Simulation summary

With r2SCAN Berry phase and orbital centroids, we obtain for h-BN strained by (−1, −1)% with C replacing B at (-1,0) and (1,1) and N at (0,0) and (1,0), O replacing N at (0,-1) and Be replacing B at (0,-1) a change in permanent dipole moment Δμ of 12.2 D.